Calculated properties

Formula  Symmetry  Functional  Remark  Formation enthalpy [eV/atom]
tetragonal Ba₂SrGaO  #123  BLYP  -  -1.27
cubic Ni₂CoSi  #216  PBEsol  -  -0.38
hexagonal W₂GaC  #194  optB88-vdW  doubtful: it includes the strain energy of another functional's geometry  0.08
tetragonal Cd₂HgS₂Te  #119  r²SCAN  -  -0.52
tetragonal Co₃Ga  #139  RPA@PBEsol  doubtful: it includes the strain energy of another functional's geometry  -0.09
trigonal TlZnSbBr₆  #149  PBEsol  -  -0.85
orthorhombic Ru₆Zn₅Sn  #65  PET-OMat-S (machine-learned potential)  -  0.12
orthorhombic SnGe  #38  PBEsol  -  0.11
trigonal Ta₂W₂S₇Te  #156  HSE06+D3(BJ)  doubtful: it includes the strain energy of another functional's geometry  -0.97
cubic V₆CrGe  #200  SCAN  -  -0.22
tetragonal YTiGe  #129  PBEsol  -  -0.76
rhombohedral AlSBr  #160  rev-vdW-DF2  -  -1.27
NbPt2Co  P4/mmm  PET-OMat-S (machine-learned potential)  -  -0.45
tetragonal SrCaB₄C₄  #124  PBEsol  -  -0.31
monoclinic LiCdCl₃  #12  rev-vdW-DF2  -  -1.46
tetragonal SrRu₂Ge₂  #139  PBEsol  -  -0.49
Ge2SSeTe2  P2  r²SCAN  doubtful: it includes the strain energy of another functional's geometry  -0.18
tetragonal Au₄Zn₄Ge  #139  PBEsol  -  -0.08
monoclinic Zn₃Cd₅S₈  #6  r²SCAN  -  -0.85
monoclinic K₂Li₂HfSe₄  #12  PET-OMAD-S+D3(BJ) (machine-learned potential)  -  -1.35
trigonal Pd₇Ge₂Si₂  #156  r²SCAN  -  -0.41
monoclinic ZrWSe₄  #10  rVV10  -  -0.71
trigonal V₃S₄Se₂  #156  LDA  doubtful: it includes the strain energy of another functional's geometry  -0.93
tetragonal La₃AgN₃  #123  HSE06  -  -1.07